DFT results

Our DFT code (PBEsol) gives Si: the Si(001) surface with 3 O and 2 Si added, structure 69e441 an E − E_start of -0.27 eV. DFT (r2SCAN) gives Ni₂La₃B₂N₃ (space group I4/mmm) a net magnetization of 0.00 μB/atom. DFT (PBEsol) predicts that ErPbTlO₃ (space group Pnma) (remark: 4f moments left out) has a net magnetization of 0.00 μB/atom. VASP (PBE-D3) gives ATS-type SiO2 at 355 K and 1 bar (SF6 alone) a Q_ads of 38.8 kJ mol⁻¹ and an activation barrier for intracrystalline diffusion of 2.35 RT. r2SCAN+rVV10 gives GaSbO₄ (space group P2₁/c) a density of 6.59 g/cm³ and a cohesive energy of 4.74 eV per atom. As measured, GaSbO4 (tetragonal, P42/mnm) has a density of 6.57 g/cm³. rev-vdW-DF2 predicts that TiSeS (space group P2₁/m) has a cell volume per atom of 20.3 Å^3/atom. Our DFT code (r2SCAN) gives a crystal of GaAs with zinc doping of 10^17.6 per cm³, thermally annealed at 500 °C following 1000 °C growth at anion share 0.3 under hydrogen at 10^−2 bar a log10 of the free hole concentration p in cm⁻³ of 17.56, an acceptor level above the valence band maximum of 0.0222 eV and a chemical-potential supersaturation of -1.38 eV. Our DFT code (PBE) predicts that Cu-covered Pd(111) held at 85 °C under 10000 Pa (remark: counted from water less hydrogen) has a ΔE(O*) of 0.61 eV. DFT (r2SCAN) gives HgPbF₄ (space group Fddd) an enthalpy of formation of -2.09 eV per atom. DFT (r2SCAN) predicts that the PdCaH (111) surface (space group P4/mmm) has an E_surf of 0.88 J/m^2. r2SCAN+rVV10 predicts that PbMgO3 (space group R-3) has a computed minimum direct band gap of 1.77 eV. DFT (r2SCAN) predicts that MgSiO₃ (space group Pbcn) has an enthalpy of formation of -3.06 eV per atom. Measurements on it find a formation enthalpy of -1544 kJ/mol (Pbcn, 298 K). DFT (r2SCAN) predicts that interstitial H (Hᵢ) in Al₆HoGd (space group P-6m2) (remark: 4f moments left out) has an interstitial hydrogen binding energy of -0.12 eV, a volume change on inserting one H atom of 0.9 Å^3 and a change in total cell magnetisation on addition of one hydrogen atom of 0.00 Bohr magnetons. r2SCAN+rVV10 predicts that Cu2SnCl4 (space group I422) has a cell volume per atom of 21.4 Å^3/atom. RPBE with the computational hydrogen electrode predicts that Rh/Ru(0001) under −1.5% strain has an oxygen reduction reaction (ORR) overpotential of 1.15 V and a hydrogen overvoltage of 0.17 V. DD-r2SCANH predicts that SiNF (space group Pca2₁) has a bandgap difference (lowest direct − fundamental, DD-r2SCANH) of 0.12 eV. DFT (PBE) predicts that the Au₆Cu₄Cs (001) surface (space group P4/mmm) (different surface termination) has an E_surf of 0.49 J/m^2. DFT (r2SCAN) gives YRhSn2 (space group Cmcm) a density of 8.20 g/cm³, a signed distance to the hull of all other phases (positive above) of 5 meV per atom, a cohesive energy of 4.79 eV per atom and a DOS at EF of 0.38 per eV per atom. DFT (r2SCAN) predicts that ScCa₂P₂I (space group P-3m1) has a cell volume per atom of 25.4 Å^3/atom. r2SCAN, with faces that a learned potential relaxed and DFT didn't gives GdO₂H (space group P2₁/m) a 5 nm particle formation energy from slabs optimized with a machine learning potential rather than DFT of -2.710 eV per atom. DFT (r2SCAN) gives Pd₄Nd₈CaBa₃O₂₀ (space group Pnc2) an enthalpy of formation of -2.85 eV per atom. r2SCAN+rVV10 predicts that PbCuPd (space group P6₃/mmc) has a computed bandgap of 0.00 eV. r2SCAN+D4 predicts that AgGeSb₂Te₅ (space group P3m1) has a net magnetization of 0.00 μB/atom. r2SCAN+rVV10 gives MgYNaCl₆ (space group C2) a net magnetization of 0.00 μB/atom.